DFT results

GFN1-xTB (tight binding) run on GeC [#156] finished: electron effective mass = 0.35 electron masses
rSCAN run on CoNi intermetallic [#194], constrained to the CoCu lattice finished: magnetic moment = 1.24 μB per atom; vs expt.: unstrained Co0.5Ni0.5 (alloy, Fm-3m): saturation moment per atom = 1.14 μB
DFT-PBEsol run on Mo2SSe2Te [#164] (remark: doubtful: it includes the strain energy of another functional's geometry) finished: formation energy = -0.58 eV per atom
DFT (LDA) run on PVSe4 [#187] (remark: doubtful: it includes the strain energy of another functional's geometry) finished: formation energy = -0.26 eV per atom